Calculated properties

When Al interstitial in a-La$_2$Hf$_2$O$_7$ (charge q = +1, E$_F$ − E$_{VBM}$ = E$_g$/2, mean of the per-cell minimum-energy sites) is calculated with r2SCAN (remark: not checked against measurements; a learned potential made the glass; charge or spin leaves the guest in some cells), the insertion energy relative to bulk Al is -0.49 eV and the E$_{sol}$ (ref. free Al atom) is -4.08 eV. We ran transition-state theory on rev-vdW-DF2//r²SCAN+rVV10 on the reaction SiH2* → SiH* + H* (decomposition of an adsorbed fragment; the group's H moves to a surface Si atom that is two bonds from its site) bridging the two atoms of one dimer (Si and Si) on otherwise clean 2×1-reconstructed Si(001) under an in-plane strain of +1.5% (2.44 nm² surface cell) (remark: r2SCAN+rVV10 missed its lab check on barriers; the path was followed in a higher electronic state) and found that its base-10 logarithm of the barrier-crossing rate constant in s⁻¹ at 400 °C is 5.9, its base-10 logarithm of the barrier-crossing rate constant in s⁻¹ at 600 °C is 7.5, its base-10 logarithm of the barrier-crossing rate constant in s⁻¹ at 800 °C is 8.5 and its base-10 logarithm of the barrier-crossing rate constant in s⁻¹ at 1000 °C is 9.3. When a slab model of the monoclinic HfO$_2$ (111) surface (P21/c, free-standing, 6 cation layers) (bare, doped with 2 N for O and 1 O vacancy per 49 Å² cell, dopants in the outermost cation layer) is calculated with r²SCAN+rVV10 (remark: not checked against measurements), the mean number of cations bound to N is 4, the ⟨d$_{bond}$⟩ of N is 2.125 Å, the average Bader effective charge of N is -1.70 e, the N–N nearest-neighbour separation is 3.70 Å, the closest N-to-O-vacancy distance is 2.29 Å and the mean bond-vector change far from the dopant atoms is 0.00 Å. When the aqueous conversion of [Bi(C2HO4)(H2O)6]²⁺ (dodecahedral, singlet, ligand bound by 2 carboxyl O, protonated at carboxyl O) to [Bi(C2HO4)(H2O)7]²⁺ (dodecahedral, singlet, ligand bound by 1 carboxyl O, protonated at carboxyl O) (balanced by liquid water; ligand, in any protonation state: oxalate) is calculated with ωB97M-V/SMD//B3LYP-D4 with 12 explicit outer waters and a learned potential's vibrations (remark: not checked against measurements; unsure by about 10 kJ/mol), the standard Gibbs energy change (ΔG°, 25 °C) is 22.0 kJ/mol. When an O atom (bonded to 3 In and 1 Ga at 1.86 to 2.45 Å) in a-InGaO (In:Ga = 3:1) (pristine structure from quench run 7) is calculated with r2SCAN (remark: such values missed their lab check; a learned potential made the glass), the ¹⁷O quadrupolar coupling constant C_Q is 2.47 MHz and the quadrupolar asymmetry is 0.84. When N at the Ag Σ11 (113) symmetric tilt GB with [1$\bar{1}$0] tilt axis (fcc) (site of lowest segregation energy, one solute atom per 0.70 nm²) is calculated with r2SCAN, the d$_{min}$(N-Ag) at the N solute is 2.29 Å, the N solute charge from Bader analysis is -1.03 e and the Voronoi volume of the N solute is 11.4 Å³. When Y incorporated on the Ti sublattice (YTi) in rutile titanium dioxide in #136 (charge 0, spin 1/2, about C1 symmetry, nucleus: O with 2 Ti at 1.89 to 1.90 Å and 1 Y at 2.18 Å, 2.67 Å from the atom with the most spin) is calculated with HSE06, the oxygen-17 hyperfine interaction tensor eigenvalue closest to zero is -0.03 MHz, the ¹⁷O A-tensor eigenvalue of intermediate magnitude is 0.05 MHz, the principal component of A(¹⁷O) with the largest absolute value is -12.8 MHz and the core-polarisation term of the isotropic ¹⁷O HFCC is 3.43 MHz. When an ordered monolayer of the thiol C6H6S (R-SH → RS* + ½ H2, R = phenyl) on pristine (110) facet of Cu (molecules packed at 3.72 per nm², 1 to a cell) is calculated with optB88-vdW on rev-vdW-DF2 geometries (remark: not checked against measurements; without the metal adatoms that real thiolates bind; a thicker slab binds a little more weakly), the grafting energy per molecule from the vapour onto the ungrafted surface (favourable when negative) is -1.94 eV. We ran HSE06 on an Al atom (bonded to 4 O at 1.82 to 2.09 Å and 1 Zn at 2.77 Å; 1.9 Å from the defect's centre; 0.1 Å into the amorphous InGaZn4O7 from the interface) at an O vacancy (charge 0; 0.1 Å into the amorphous Al2O3 from the interface) in a stack of a-Al$_2$O$_3$-coated a-InGaZn$_4$O$_7$ (remark: one small model of the interface; includes a wider rearrangement of the stack) and found that its ground-state intrinsic atomic orbital charge q$_{IAO}$ of Al is 0.83 e. We ran a mean-field microkinetic model on r²SCAN+rVV10//rev-vdW-DF2 (worse than guessing on published processes) on thermal ALD of Mo$_5$Si$_3$ on Si-terminated Mo$_5$Si$_3$(110) using Mo(N(CH$_3$)$_2$)4 followed by Si$_2$Cl$_6$ and then H$_2$ (doses: 10 Pa for 2 s then 100 Pa for 10 s then 100 Pa for 10 s, with 5 s purges) (remark: this model missed its lab check; growth from the precursor alone may be false; the model has no sink for the precursor's carbon, so any that stays limits growth; no growth of Mo5Si3, with solid C favoured; that may be false, as this functional puts deposition too far uphill) and found that its net Mo GPC at 100 °C is 0.00 atoms/nm², its net Si GPC at 100 °C is 0.00 atoms/nm², its net Mo GPC at 200 °C is 0.12 atoms/nm² and its net Si GPC at 200 °C is 0.00 atoms/nm². When a surface W atom (bonded to 10 W, and to O of the adsorbate; 0.1 Å above the adsorbate-free surface's top heavy atom) beside intact adsorbed H2O2 on pristine tungsten (110) substrate (adsorbed at a surface density of 0.88 × 10¹⁴ per cm²) is calculated with r²SCAN+rVV10 (remark: at best metastable, as a reacted form is lower), the smallest bond length d(W–W) is 2.75 Å, the upper end of the W–W bond-length range is 3.18 Å and the r(W_surf–O_ads) is 2.19 Å. We ran HISS on Si on the Hf site (SiHf) in HfSiO$_4$ (hafnium silicate) in #141 (μ$_{tot}$(q = 0) = 0 μB, μ$_{tot}$(q = -1) = 1 μB) (remark: such barriers missed their lab check, and real ones can be far lower) and found that its nonradiative electron capture barrier in the Marcus approximation, charge state 0 before capture is 0.00 eV. We ran r2SCAN on B interstitial in a-W$_{64}$B$_{20}$N$_{16}$ (starting positions at the largest voids, after relaxation, mean over sites) (remark: a learned potential made the glass) and found that its Bader charge of B at its equilibrium site is -0.36 e, its Bader volume of B at its equilibrium site is 7.9 Å³, its magnetic moment of B at its equilibrium site is 0 μB and its relaxed NN distance around B is 1.70 Å. We ran PBEsol ΔSCF on r²SCAN+rVV10 geometries on a Cl atom (bonded to B, and to Ge of the surface) of intact adsorbed BCl3 on unpassivated germanium (100) in the p(2×2) tilted-dimer structure (adsorbed at a surface density of 0.78 × 10¹⁴ per cm²) (remark: not checked against measurements; partly dissociated, with a bond stretched by over 18%; at best metastable, as a reacted form is lower) and found that its Cl 2p3/2 core-level shift (CLS) from the line of Cl bound to B in gas-phase BCl$_3$ is -3.32 eV. When the aqueous cleavage of the B-O bond of B(OH)2-OSi(OH)3 (a cluster model of borosilicate glass) by HCl (3 further explicit waters, etchant at 1 mol/L, its parts already together, associative path) is calculated with ωB97M-V/SMD//B3LYP-D4 (remark: this method missed its lab check), the ΔE$_{elec}$ of the product complex vs. separated reactants is 2.1 kJ/mol. When a ferroelectric Pca2_1 Hf$_{0.5}$Zr$_{0.5}$O$_2$(001) film sandwiched between O-terminated RuO$_2$(100) electrodes under short-circuit conditions (8 cation planes thick, ordered alloy, rutile RuO2 strained to fit the film, abrupt single-domain model, polarization counted from cubic fluorite, with 1/2 O added and 1/2 H added for each outermost cation at its top interface) is calculated with PBEsol on r²SCAN+rVV10 geometries (remark: not checked against measurements; sensitive to spin), the difference in electron barrier height averaged over both contacts (upward minus downward polarisation) is 0.70 eV. When an O atom (in C6O5W; bonded to C, and to Ga of the surface; O-C 1.27 Å, O-surface Ga 2.03 Å) of reacted W(CO)6 (split into C6O5W (on Ga and N) and O (on Ga)) on bare GaN(10$\bar{1}$0) surface (adsorbed at a surface density of 1.01 × 10¹⁴ per cm²) is calculated with r²SCAN ΔSCF on r²SCAN+rVV10 geometries (remark: its lab check passed, but had no case like this; other products may be lower), the O 1s binding energy (referenced to the vacuum level of the adsorbate-free surface, calibrated to one measured line) is 536.71 eV. When the O-Ca pair (ON–CaAl) in AlN (aluminum nitride) (charge +1, spin 1/2, about C1 symmetry, nucleus: Al with 4 N at 1.85 to 1.90 Å, 1.9 Å from the atom with the most spin) is calculated with r²SCAN on HSE06 geometries (remark: the isotropic part lacks core polarization), the ²⁷Al isotropic hyperfine coupling constant is -26.4 MHz and the ²⁷Al dipolar hyperfine coupling b (A$_∥$ = a$_{iso}$ + 2b) is 0.56 MHz. We ran r²SCAN+rVV10 on an O atom (in C5H14NOSn; bonded to H and Sn, and to Zn of the surface; donating an H bond to O) of the adsorbed product of the step O-Sn(iPr)(NMe2)2* + H2O → O-Sn(iPr)(NMe2)(OH)* + HNMe2 (earlier: Sn(iPr)(NMe2)3 binds at O-H and loses NMe2 as HNMe2) on hydroxylated wurtzite ZnO(0001) surface with 5.6 OH per nm² in bridge sites (adsorbed at a surface density of 0.92 × 10¹⁴ per cm²) (remark: the slab has an unscreened polarization field; the product may have lower forms) and found that its bonded O–H distance is 0.98 Å, its bonded O–Sn distance is 2.08 Å, its r(O_ads–Zn_surf) is 1.99 Å, its r(H···O) as hydrogen-bond donor is 1.90 Å and its Δz above the uppermost heavy atom of the adsorbate-free surface is 0.5 Å. We ran rev-vdW-DF2 on an ordered monolayer of the phosphonic acid C7H9O3P (R-PO(OH)2 → RPO3H* + H*, R = benzyl, H* on a surface anion) on ($\bar{1}$11) face of bare monoclinic ZrO$_2$ (molecules packed at 2.25 per nm², 1 to a cell) (remark: this kind of calculation missed its lab check; protons moved, so the layer isn't quite the equation's product) and found that its ML thickness (top atom of uncoated substrate to top atom of film, leaving out H) is 3.7 Å. When the TiC(100)-supported Mg_6 cluster (bare support) (prior to any reaction with the substrate) is calculated with PBEsol (remark: the same calculation in r2SCAN+rVV10 missed its lab check; a larger cell may hold a lower, longer shape), the energy difference between heaped or upright and flat-lying structures (former minus latter) is 0.88 eV. When interstitial F in amorphous Ga-Zn-O with an Ga/Zn atomic ratio of 1/1 (site where it relaxes to a fluoride ion in charge state -1, F coordinated to two Zn atoms at 1.94 and 1.99 Å, E$_F$ at the CBM, relative to ½F$_2$) is calculated with DD-PBE0 (remark: a learned potential made the glass; not checked against measurements; one site in one model; includes a lasting rearrangement of the glass), the formation energy in charge state -1 is -4.34 eV. When the arsenic vacancy near the interface between HfO$_2$ and Ga-terminated GaAs(001) (1.8 Å into the GaAs from interface 1, the upper cation-terminated (001) face of GaAs against HfO2, at a site bonded to 4 Ga, Fermi level at the VBM of GaAs, against grey As) is calculated with r2SCAN (remark: one site in one model; the defect moves or rebonds away from this site; not converged with the cell's size; not checked against measurements), the defect formation energy in charge state -3 is 5.30 eV. We ran ωB97X-D3(BJ) on the gas-phase reaction of Rh(Me-amd)(CO) with SiH$_2$Cl$_2$ by oxidative addition to form Rh(Me-amd)(SiH$_2$Cl)Cl(CO) (Me-amd: N,N'-dimethylacetamidinate) and found that its Rh Hirshfeld charge (first reactant) is 0.21 e, its reacting Si-Cl bond distance in reactant 2 is 2.04 Å, its Mayer's bond order for the reacting silicon-chlorine bond in the second-listed reactant is 1.18 and its Hirshfeld charge on Si in the second reactant is 0.35 e.